According to LDA, Mn2AlGaN (P4/mmm, no. 123) has a total magnetic moment per atom of 0.68 μB/atom.

According to SCAN+rVV10, VPt3Se6Te2 (P3m1) (-1% uniaxial strain along [11-20]) has a total magnetic moment per atom of 0.14 μB/atom.